At the DFT-PBEsol level, the point defect S_B (site 4 of 4) in TiNb₃B₄ in Pmm2 (1 in 16) shows a density of states within about 0.4 eV of the Fermi energy of 0.248 states/eV per atom.
At the HISS level, ordered Ta₀.₅Nb₂.₅Ir in P4̄m2 shows a density of states within about 0.4 eV of the Fermi energy of 0.425 states/eV per atom.
According to MS-PBEl, the point defect Ta_Nb⁰ (site 3 of 4) in ordered Ta₀.₅Nb₀.₅As₀.₁₂₅P₀.₈₇₅ in Cm (32-atom cell) has a density of states within about 0.4 eV of the Fermi energy of 0.191 states/eV per atom.
According to DFT (LDA), MnCo₃PtNi₃ in Pmm2 has a density of states within about 0.4 eV of the Fermi energy of 1.518 states/eV per atom, a spin polarization around the Fermi energy of -16.18 % and a highest spin moment of any atom of 2.504 μ_B.
According to DFT (LDA), Ti2MoAl5 in P4/mmm has a density of states within about 0.4 eV of the Fermi energy of 0.749 states/eV per atom.
According to DFT-HSE06, the point defect Cu_Au (next to 4 Au and 8 Pd) in TiPd₄Au₃ in C2/m (1 in 12) has a density of states within about 0.4 eV of the Fermi energy of 0.382 states/eV per atom.
According to r2SCAN+D3(BJ)+SOC, Y₃Pd₈Au in Cm has a density of states within about 0.4 eV of the Fermi energy of 0.451 states/eV per atom.
At the DFT-PBEsol level, CaZr₅N₆ in C2/m shows a density of states within about 0.4 eV of the Fermi energy of 0.266 states/eV per atom, a G_VRH of 166.0 GPa, a polycrystalline Young's modulus (Hill) of 405.1 GPa, a Hill-averaged Poisson ratio of 0.220, a longitudinal wave velocity of the polycrystalline aggregate of 8.326 km/s and a v_t (polycrystal) of 4.989 km/s.